DFT results

Within ωB97M-V//r²SCAN+rVV10 with a CCSD(T) cluster correction, the etch step (*O)3SiF + HF(g) → (*O)2SiF2 + *OH (HF breaking the Si-O back bond) on amorphous SiO2 with 4.1 OH per nm² (at a site where one Si atom starts bonded to F at 1.58, O at 1.60, O at 1.61, O at 1.63 Å, 1.45 nm² cell) (remark: r2SCAN+rVV10 missed its lab check on barriers; one patch of a glass that a learned potential made; one site of one small amorphous model; the reference surface relaxed to a lower form; the surface is metastable, as it has a lower form) is found to have an intrinsic activation energy (relative to the adsorbed reactant) of 1.43 eV, a transition-state energy vs. reactants at infinite separation of 1.00 eV and an energy barrier for the back reaction of 2.32 eV.
Within HSE06-D3(BJ)//r²SCAN+rVV10 with a CCSD(T) cluster correction, the etch step (*Si)(*SiH)SiCl2 + HCl(g) → (*Si)SiCl3 + *SiH2 (HCl breaking the Si-Si chain bond; once the site has reacted with 1 HCl) on Si(110) surface with each topmost Si atom bonded to one H atom (1.25 nm² cell) (remark: r2SCAN+rVV10 missed its lab check on barriers) is found to have an energy barrier from the adsorbed reactants to the transition state of 1.94 eV, a relative TS energy (separated reactants = 0) of 1.77 eV and an energy barrier for the reverse reaction of 1.26 eV.
The etch step NF3(g) → 3 F (each on 1 Si) + N (on 1 N), with the surface's Si-N parted (NF3 breaking its N-F bond) on bare (0001) surface of β-Si₃N₄ (1.50 nm² cell) was studied in r²SCAN+rVV10 (remark: not checked against measurements; no saddle was found; the barrier from the intact adsorbed state is unknown; the surface is metastable, as it has a lower form), where its kinetic barrier from the starting point of the reaction pathway equals 0.00 eV.
The etch step (*Ge)2(*GeH)SiH + Cl2(g) → (*Ge)2SiHCl + *GeHCl (Cl2 breaking the Si-Ge dimer bond) on Si₀.₅Ge₀.₅(100)-(2×1) slab with every dimer atom bonded to a single H (at a site where one Si atom starts bonded to H at 1.49, Ge at 2.38, Ge at 2.39, Ge at 2.44 Å, 1.22 nm² cell) was studied in RPBE//r²SCAN+rVV10 (remark: r2SCAN+rVV10 missed its lab check on barriers; a lower path may exist; one random arrangement of the alloy), where its intrinsic activation energy (relative to the adsorbed reactant) equals 0.34 eV, its transition-state energy vs. reactants at infinite separation equals 0.44 eV, its energy barrier for the back reaction equals 2.78 eV and its overall energy barrier (largest energy rise from any state to any later state) equals 0.44 eV.